Calculated properties

Ta incorporated on the Nb sublattice (site 1 of 2) in HfNb$_{3}$C$_{4}$ (Cmmm) (1 in 12) was studied in DFT (r2SCAN), where its cell parameter a equals 6.394 Å, its unit-cell edge length b equals 9.030 Å, its c lattice constant equals 3.191 Å, its mean dopant-site bond length (CN = 6) equals 2.225 Å and its relative change in volume per atom equals -0.072 %.
Within TM, Y$_{2}$Sc$_{6}$Sb$_{7}$As (Imm2) (remark: doubtful: it includes the strain energy of another functional's geometry) is found to have a mixing energy relative to YSc$_{3}$Sb$_{4}$ and YSc$_{3}$As$_{4}$ in the Cmmm structure of 10.44 meV per atom.
Within AM05, Zr$_{4}$RuOs$_{3}$Fe$_{4}$Sn$_{4}$ (P$\bar{4}$3m) (remark: doubtful: it includes the strain energy of another functional's geometry) is found to have a mixing energy relative to ZrRuFeSn and ZrOsFeSn in the P$\bar{4}$3m structure of -0.684 meV per atom.
A sheet of ZnRe2O8 (P-3m1) (1 layer) was studied in TASK, where its valence band maximum below the vacuum level equals 9.3 eV.
The (110) surface of Pd2Au2Cu (C2/m) (14.1 Å film) was studied in HISS, where its density of electronic states g(E) within roughly 0.2 eV on either side of the Fermi level equals 0.221 states/eV per atom.
The (110) surface of Ta$_{2}$NbRu$_{3}$ (P4/mmm) (6.4 Å film) was studied in DFT (r2SCAN) (remark: doubtful), where its density of electronic states g(E) within roughly 0.2 eV on either side of the Fermi level equals 0.680 states/eV per atom.
The (110) surface of Y$_{6}$AsN$_{2}$S$_{2}$ (C2/m) (15.9 Å film) was studied in MS-B86bl (remark: doubtful: it includes the strain energy of another functional's geometry), where its surface energy per unit area equals 1.0 J m⁻².
Nb6AgHg3 (Amm2) was studied in PET-MAD-S 1.6 (machine-learned potential), where its speed of sound (shear waves, polycrystal) equals 1.832 km/s and its elastic Debye temperature θ$_{D}$ equals 231.3 K.
Within hybrid DFT (HSE06), LiCrBr$_{4}$ (P2/m) is found to have an electron effective mass m* of 1.06 m₀.
Within DFT-LDA, the (100) surface of YHOSe (P21/m) (10.3 Å film) is found to have a valence band maximum below the vacuum level of 5.4 eV.
Within DFT (r2SCAN), the (11$\bar{2}$0) surface of BaLa$_{2}$Co (R3m) (4.1 Å film) is found to have a density of electronic states g(E) within roughly 0.2 eV on either side of the Fermi level of 1.052 states/eV per atom.
Within HISS, the (100) surface of Cu2NiAsS4 (I-42m) (5.2 Å film) is found to have a theoretical energy band gap of 0.0 eV.
The (001) surface of cubic calcium hexafluorozirconate (4.3 Å film) was studied in DFT-LDA, where its electron affinity χ equals 2.8 eV.
Within vdW-DF3-opt1, Y$_{6}$Zn$_{3}$SiGe$_{2}$ (C2/m) is found to have a density of electronic states g(E) within roughly 0.4 eV on either side of the Fermi level of 0.537 states/eV per atom and a mixing energy relative to Y$_{2}$ZnSi and Y$_{2}$ZnGe in the P4/mmm structure of 0.096 meV per atom.
Within r2SCAN+D3(BJ), a neutral Ga-on-In antisite (next to 2 As and 2 Sb) in In2Ga3AsSb4 (Imm2) (30-atom cell) is found to have a theoretical ε(lowest unoccupied) − ε(highest occupied) of 0.068 eV.
The (100) surface of Mg$_{4}$Ag$_{3}$ (I4/mmm) (8.3 Å film) was studied in DFT (PBEsol), where its density of electronic states g(E) within roughly 0.2 eV on either side of the Fermi level equals 0.335 states/eV per atom.
Within PET-OMat-S (machine-learned potential), Ti$_{5}$Co$_{6}$Zn (Immm) is found to have a ΔH$_{f}$ of -0.4 eV per atom.
Within hybrid DFT (HSE06), vanadium incorporated on the Mo sublattice (site 2 of 3) in Ti$_{2}$Mo$_{5}$ (R$\bar{3}$m) (1 in 20) (remark: doubtful: it includes the strain energy of another functional's geometry) is found to have an energy of substitution of 0.2 eV.
Within optB88-vdW, W$_{4}$Sn$_{2}$TeS$_{7}$Se$_{4}$ (P1) (middle pair) (remark: doubtful: the cells may differ in a second way, such as a distortion that only some of them made, so their differences needn't come from the stated change) is found to have a theoretical largest E$_{g}$ near the Fermi energy of 0.224 eV and a theoretical ε(lowest unoccupied) − ε(highest occupied) of 0.224 eV.
Within DFT (PBEsol), Li incorporated on the Cu sublattice (8-fold site) in Ca$_{2}$MgCu$_{3}$Sn$_{4}$ (C222) (1 in 9) is found to have a density of electronic states g(E) within roughly 0.4 eV on either side of the Fermi level of 0.382 states/eV per atom.
The (100) surface of Y$_{6}$In$_{5}$Ga (Cmmm) (7.8 Å film) was studied in DFT (PBEsol), where its surface energy per unit area equals 1.1 J m⁻².
The (110) surface of Hf3RhCo2 (P4/mmm) (8.9 Å film) was studied in DFT (PBEsol), where its magnetization M equals 0.0 Bohr magnetons per atom.
Within WC, Sb incorporated on the Zn sublattice in BaZnP$_{2}$O$_{7}$ (barium zinc pyrophosphate) (P$\bar{1}$) (1 in 4) is found to have a theoretical ε(lowest unoccupied) − ε(highest occupied) of 0.941 eV.
Se incorporated on the Te sublattice (6-fold site) in Te$_{4}$O$_{9}$ (R$\bar{3}$) (1 in 8) was studied in RS-DDH, where its theoretical largest E$_{g}$ near the Fermi energy equals 3.536 eV and its theoretical ε(lowest unoccupied) − ε(highest occupied) equals 3.536 eV.
Within DFT (r2SCAN), La$_{3}$YO$_{6}$ (R$\bar{3}$) is found to have a cell parameter a of 10.14 Å and a c lattice constant of 11.79 Å.
Within DFT (PBEsol), La$_{6}$NiSn$_{2}$ (Fm$\bar{3}$m) (remark: without LO-TO splitting) is found to have a top zone-centre optical mode of 169 cm⁻¹.
A neutral vacant As site (site 3 of 3) in Ga$_{7}$P$_{2}$As$_{3}$Sb$_{2}$ (P1) (28-atom cell) was studied in DFT (r2SCAN), where its average nearest-neighbor outward relaxation at the defect site equals -0.204 Å and its largest host-atom relaxation distance equals 0.612 Å.
N incorporated on the C sublattice (next to 3 Si and 1 W) in WSi$_{5}$C$_{6}$ (P2) (1 in 12) was studied in BEEF-vdW, where its density of electronic states g(E) within roughly 0.4 eV on either side of the Fermi level equals 0.417 states/eV per atom.
Se incorporated on the P sublattice (9-fold site) in Mn$_{3}$Ru$_{3}$ZnP$_{4}$ (P$\bar{6}$m2) (1 in 12) was studied in DFT (r2SCAN), where its energy of substitution equals 2.2 eV.
Within DFT (PBEsol), Sc incorporated on the Ca sublattice in CaCu$_{3}$O$_{4}$ (Cmmm) (1 in 4) is found to have a cell parameter a of 5.395 Å, a unit-cell edge length b of 10.73 Å, a c lattice constant of 3.180 Å, a mean dopant-site bond length (CN = 8) of 2.308 Å and a relative change in volume per atom of -3.189 %.
A neutral vacant C site (site 4 of 4) in ZrSi$_{2}$C$_{3}$ (Pmm2) (48-atom cell, from the pure elements) was studied in hybrid DFT (HSE06) (remark: doubtful: it includes the strain energy of another functional's geometry), where its formation energy equals 3.6 eV.
Within DFT (PBEsol), Cr incorporated on the Mn sublattice (next to 4 Al and 8 Mn) in Mn$_{2}$FeAl (P4mm) (1 in 16) (remark: doubtful) is found to have an energy of substitution of 0.5 eV.